crystal, space group, method, ρλ product along the least favorable axis [×10⁻¹⁶ Ω m²]
LaRh5SnP2, P4/mmm, DFT-r2SCAN, 23.0
Y6BSe5, C2/m, DFT-r2SCAN, 22.0
MnRhAs6, C2/m, DFT-r2SCAN, 41.1
BaPtZn2Ga, Imm2, DFT-r2SCAN, 33.3
scandium platinum silicide (ScPtSi), P-62m, DFT-r2SCAN, 24.4
BaNi2Rh, R3m, DFT-r2SCAN, 205
Sc3Ru3SiSb2, P-62m, DFT-r2SCAN, 162
LaPd2Ge2, I4/mmm, DFT-r2SCAN, 15.3
Sr3Y3ScS8, R-3m, DFT-r2SCAN, 31.4
lanthanum rhodium antimonide (La2Rh2Sb), P4/mbm, DFT-r2SCAN, 24.4
Au-Zn-Al compound Au7Zn2Al2, Imm2, DFT-r2SCAN, 15.8
Ca-Au-Sn compound Ca3AuSn3, C2/m, DFT-r2SCAN, 78.6